Calculated properties

| compound | space group | theory | result |
|---|---|---|---|
| Zr₄C₃O | Pm3̄m | r2SCAN | magnetic moment per atom 0.00 μB per atom |
| Mg₂CdAs₂ | Pm | r2SCAN+rVV10 | atomic volume 21.7 A^3/atom |